First-principles data

When francium potassium manganese fluoride (FrKMnF5) in Pmmm (strained +3.6% in shear between [001] and [100]) is calculated with GGA-PBEsol (remark: doubtful), the electron effective mass is 8.59 m_e. When face-centered cubic krypton is calculated with sX-LDA, the electron effective mass is 0.47 m_e. In the lab, it shows an electron mass of 0.5 m_e (solid, from Wannier series of methyl iodide impurity, impurity absorption spectra). When FeSbSe in P2_1/c (-1.2% isotropic strain within the (001) plane) is calculated with GGA-PBEsol (remark: doubtful), the electron effective mass is 0.76 m_e. We ran r²SCAN on CsSnSbBr6 in P312 and found that its electron effective mass is 0.72 m_e. We ran GGA-PBEsol on PbGe2Cl6 in C2/m and found that its electron effective mass is 0.50 m_e. When strontium vanadium oxide (SrV2O5) in Pmmn is calculated with HISS, the electron effective mass is 1.32 m_e. When PbB2O4 (lead metaborate) in Cccm is calculated with r²SCAN (remark: doubtful), the electron effective mass is 1.00 m_e. We ran TASK on W2Mo2SeTe7 in P3m1 (-1% uniaxial strain along [1-100]) and found that its electron effective mass is 0.72 m_e. When Cu3AgZn2Si2Se8 in C2 is calculated with r²SCAN, the electron effective mass is 0.12 m_e. We ran GGA-PBEsol on Be3HgS4 in P-43m and found that its electron effective mass is 0.21 m_e. We ran LAK on rubidium titanium tungsten nitride (Rb2TiWN4) in I-4 and found that its electron effective mass is 0.59 m_e. We ran HSE on Si4H8N2S2 in C2/c and found that its electron effective mass is 1.17 m_e. We ran GGA-PBEsol on LiLuS2 in R-3m (-3% biaxial strain in the (0001) plane) and found that its electron effective mass is 0.38 m_e. We ran LDA on Pb2Mg2SSe3 in P4mm (+3% isotropic strain within the (110) plane) and found that its electron effective mass is 0.63 m_e. When ZrGeSi2O8 in P3 is calculated with GGA-PBEsol, the electron effective mass is 0.70 m_e. We ran HSE on AlSiO3 in P-31m (remark: doubtful) and found that its electron effective mass is 1.10 m_e. We ran r²SCAN on LaCdPS in R-3m (+3.6% shear strain between [0001] and [1-100]) and found that its electron effective mass is 0.22 m_e. When lead chromium fluoride (PbCrF4) in C2/m is calculated with optPBE-vdW, the electron effective mass is 0.62 m_e. When magnesium tin oxide (MgSn2O3) in P4mm is calculated with LDA (remark: doubtful), the electron effective mass is 0.87 m_e. When indium gallium nitride (In2Ga5N7) in R3m is calculated with r²SCAN, the electron effective mass is 0.11 m_e. We ran LDA on C14H14N4O6 in P-1 (at 2 GPa) and found that its electron effective mass is 3.45 m_e. When C16H6S6 in C2/c is calculated with rVV10 (remark: doubtful), the electron effective mass is 2.82 m_e. When CdHgS2 in Pna21 (+0.75% biaxial strain in the (001) plane) is calculated with r²SCAN+SOC, the electron effective mass is 0.09 m_e. We ran GGA-PBEsol on In2Al5As4P3 in R3m and found that its electron effective mass is 0.35 m_e. We ran HSE06+D3(BJ) on C8H18N2Te4 in C2/m (+0.75% isotropic strain within the (100) plane) and found that its electron effective mass is 1.19 m_e. We ran SCAN+rVV10 on C12H9NOS2 in P2_1/c (under 1 GPa pressure) and found that its electron effective mass is 3.97 m_e. We ran GGA-PBEsol on ordered Ca0.5Sr0.5O2 in C2/m (under 12 GPa pressure) and found that its electron effective mass is 0.61 m_e. When HfRe2S3Se2Te in Cm (-2.4% isotropic strain within the (001) plane) is calculated with rev-vdW-DF2, the electron effective mass is 1.11 m_e. When lead magnesium sulfide (Pb3MgS4) in P4/mmm (+3% equibiaxial strain in (001), other strain components zero) is calculated with optB86b-vdW, the electron effective mass is 0.17 m_e. We ran r²SCAN on titanium tin platinum sulfide (TiSnPt2S8) in C2/m (ε_[001] = +1.6%, uniaxial) and found that its electron effective mass is 0.41 m_e. When K2TlPO4 in Imm2 (+0.75% isotropic strain within the (001) plane) is calculated with r²SCAN (remark: doubtful), the electron effective mass is 1.02 m_e. We ran HSE on calcium aluminum tantalum oxide (Ca2AlTaO6) in Fm-3m (keeping the Sr2AlTaO6 lattice) and found that its electron effective mass is 0.80 m_e.